Simulation summary

Formula	Case	Theory	Remark	Activation free energy at 25 °C (largest rise from the reactants or any earlier minimum) [kJ/mol]	log10 of the Eyring rate constant per bond (s⁻¹) at 25 °C and 1 M etchant
acid-promoted hydrolysis of the Si–C linkage in Si(OH)F$_{2}$–CH$_{2}$SiH$_{3}$ (model compound for SiC or SiCO) with aqueous H$_{3}$O⁺	explicit solvation by 3 further H2O, 1 mol dm⁻³ etchant, by an associative mechanism	ωB97M-V/C-PCM//B3LYP-D4	this method missed its lab check; probably too high, as the hydronium must stay beside the bond	198.1	-21.9